First-principles data

formula, system, theory, remark, result
"GaN(10-10), with one NH2 on each top Ga and one H on each top N, after replacing 6.1 NH2 per nm² by Br", 0.99 nm² cell, r²SCAN+rVV10, -, mean net atomic charge (Bader) of added Br with 1 Ga neighbors -0.54 e; mean Br-Ga bond length for added Br bonded to 1 Ga 2.313 Å
alpha-cristobalite SiO2 (101) surface carrying 4.9 × 10¹⁴ single silanols/cm², "band of the scissor of CH2 bonded to two C (mixed with the bend of CH bonded to two C and Ru; 2 modes per cell) at the reacting site after the step Ru(chd)(CO)3 → Ru(chd)(CO)2* + CO (chd = 1,3-cyclohexadiene), 1.6 nm² supercell", r²SCAN+rVV10, such values missed their lab check in r2SCAN+rVV10; the product may have lower forms, harmonic wavenumber of the lowest mode in the band 1476 1/cm; harmonic vibrational frequency of the band's highest mode 1500 1/cm